Simulation summary

CuNiSb2 (P-3m1) | RPBE (remark: not checked against measurements) | Fermi surface area (both spin channels included) 25.7 Å⁻² | mean Fermi velocity vF 8.46 ×10⁵ m/s | g(EF), electronic density of states per atom at the Fermi level 0.389 states/(eV atom)